First-principles data

Heusler HfCo2Ga, neutral Co on the Hf site, 32 atoms per supercell, pure elements as reference; DFT (LDA) (remark: doubtful); defect formation enthalpy ΔHf: 2.33 eV
La2YGaN (P4/mmm, tetragonal), neutral N vacancy, 30 atoms per supercell, pure elements as reference; DFT-PBEsol; defect formation enthalpy ΔHf: 4.05 eV
Mg2ZrRh (F-43m, cubic), neutral Rh vacancy, 32 atoms per supercell, pure elements as reference; DFT-r2SCAN; defect formation enthalpy ΔHf: 3.15 eV
Sc4RuAg (P4/mmm), neutral Ag-on-Sc antisite (next to 4 Ag and 9 Sc), 24-atom cell, from the pure elements; r2SCAN+SOC; defect formation enthalpy ΔHf: -0.04 eV
Y2LuScO6 (P-6m2, hexagonal), neutral O vacancy (next to 3 Sc), 30 atoms per supercell, pure elements as reference; DFT-PBEsol; defect formation enthalpy ΔHf: 6.19 eV
Ge11Si (P1, triclinic), neutral Ge interstitial, in the germanium-rich limit, using a cell of 36 atoms; DFT-PBEsol (remark: doubtful); defect formation enthalpy ΔHf: 3.29 eV
CoPtNi6 (P4/mmm, tetragonal), neutral Pt vacancy, 32 atoms per supercell, pure elements as reference; PET-OMat-S (machine-learned potential); defect formation enthalpy ΔHf: 1.75 eV
YSc4InN6 (Pm), neutral N vacancy (next to 2 In, 3 Sc and 1 Y), 24-atom cell, from the pure elements; DFT (LDA) (remark: doubtful: it includes the strain energy of another functional's geometry); defect formation enthalpy ΔHf: 2.65 eV
Mo3VS6Se2 (P3m1, trigonal), neutral S vacancy (site 3 of 6), 36 atoms per supercell, pure elements as reference; DFT-r2SCAN (remark: doubtful: it includes the strain energy of another functional's geometry); defect formation enthalpy ΔHf: 3.11 eV
BaPdZnAl (R3m, rhombohedral), neutral Pd on the Al site, 32 atoms per supercell, pure elements as reference; DFT-PBEsol; defect formation enthalpy ΔHf: 0.03 eV
Ni9Ge2As (P4/mmm), neutral Ge-on-Ni antisite (site 4 of 4), 48-atom cell, from the pure elements; BEEF-vdW (remark: doubtful: it includes the strain energy of another functional's geometry); defect formation enthalpy ΔHf: 1.66 eV
NbMn8Ru3 (P3m1, trigonal), neutral Mn on the Ru site (next to 12 Mn, 1 Nb and 3 Ru), 36 atoms per supercell, pure elements as reference; DFT-r2SCAN (remark: doubtful: the cells may be in different spin or electronic states, so their differences needn't come from the stated change); defect formation enthalpy ΔHf: -1.21 eV
Ca2Ag5Zn2 (P4/mmm, tetragonal), neutral Ca interstitial, 36 atoms per supercell, pure elements as reference; N12 (remark: doubtful: it includes the strain energy of another functional's geometry); defect formation enthalpy ΔHf: 1.41 eV
Ge4Si (C2/m, monoclinic), neutral Ge vacancy (site 4 of 4), in the silicon-rich limit, using a cell of 30 atoms; optB88-vdW; defect formation enthalpy ΔHf: 2.25 eV
Cd5ZnS5Te (Cm, monoclinic), neutral S vacancy (site 5 of 5), 36 atoms per supercell, pure elements as reference; vdW-DF-cx (remark: doubtful: it includes the strain energy of another functional's geometry); defect formation enthalpy ΔHf: 3.07 eV
Ag2CdGeTe4 (I-4, tetragonal), neutral Ge on the Cd site, 32 atoms per supercell, pure elements as reference; MACE-MPA-0+D3(BJ) (machine-learned potential) (remark: doubtful); defect formation enthalpy ΔHf: 1.11 eV